Simulation summary

- thermal ALD of Ru on Ru(0001) from Ru(dmpd)2, then H2, doses: 10 Pa for 2 s then 100 Pa for 10 s, with 5 s purges, dmpd: 2,4-dimethylpentadienyl: a mean-field microkinetic model on RPBE//rev-vdW-DF2 (worse than guessing on published processes) (remark: this model missed its lab check; the model has no sink for the precursor's carbon, so any that stays limits growth; no growth of Ru; that may be false, as this functional puts deposition too far uphill) net GPC (Ru, 100 °C) 0.00 atoms/nm², net GPC (Ru, 200 °C) 0.00 atoms/nm², net GPC (Ru, 300 °C) 0.00 atoms/nm², net GPC (Ru, 400 °C) 0.00 atoms/nm²